Computed values

formula; space group; system; method; remark; result
SrYAu2Zn2; P-3m1; -; PET-OMat-S (machine-learned potential); -; minimum optical phonon frequency ω_min at the Γ point (imaginary modes negative) 56.13 cm^-1
LiHg2TlTe2Se2; C2; -; r2SCAN meta-GGA; -; "volumetric mass density 6.762 g/cc; mean nearest-neighbor separation 2.653 Å; lattice parameter along the a axis 14.05 Å; lattice parameter b 6.311 Å; unit cell dimension c 6.324 Å; β angle of the conventional unit cell 116.0 deg"
PtAu4; I4/m; -1.5% biaxial strain in the (100) plane; r2SCAN meta-GGA; -; atomic volume 17 Å^3/atom
Fr2MoOI5; I4mm; -4.5% uniaxial strain along [110]; HSE06 hybrid DFT; not the ground state; computed band-gap energy 1.6 eV
Sn2GeSi; I-42d; -; GGA-PBEsol; -; atomic volume 28 Å^3/atom
Sc3N2; R-3m; -; r2SCAN meta-GGA; -; density of states within about 0.2 eV of the Fermi energy 0.576 states/eV per atom
CsRbLi2S2; P4mm; -; HSE06 hybrid DFT; -; computed band-gap energy 3.7 eV
MnFeSe2; P-4m2; on the lattice of MnFeS2; rVV10+SOC; doubtful; "density of states within about 0.2 eV of the Fermi energy 0.649 states/eV per atom; largest local magnetic moment (spin contribution) 2.978 Bohr magnetons; maximum absolute m_orb over all atomic sites 0.074 Bohr magnetons"
HfWSe4; C2/m; -; r2SCAN meta-GGA; doubtful: it includes the strain energy of another functional's geometry; formation enthalpy -0.9 eV atom⁻¹
PdNi2Al; P4/mmm; -0.5% uniaxial strain along [001]; rSCAN; -; net magnetization 0.2 μB per atom
SrIrCuZn; R3m; -0.5% uniaxial strain along [1-100]; HSE06 hybrid DFT; -; atomic volume 21 Å^3/atom
BeZn4Se3Te2; Imm2; -1.5% uniaxial strain along [010], other dimensions held; r2SCAN meta-GGA; -; computed band-gap energy 1.9 eV